DFT results

At the r2SCAN+rVV10 level, the etch step (*O)2SiF(OH) + HF(g) + NH3(g) → (*O)SiF2(OH) + *OH + NH3(g) (HF breaking the Si-O back bond, with NH3 as the proton's relay) on a-SiO₂ surface, OH coverage 4.1 nm⁻² (bonded neighbors of one Si in the initial state: F (1.59 Å), O (1.59 Å), O (1.61 Å), O (1.63 Å), lateral cell area 1.45 nm²) (remark: not checked against measurements; a better way to the gas may need less; one patch of a glass that a learned potential made; one site of one small amorphous model; the reference surface relaxed to a lower form; the surface is metastable, as it has a lower form) shows a desorption energy of the gaseous product of 0.81 eV.